DD-RSH-CAM gives CLiLu (F-43m) a calculated band gap of 1.4 eV.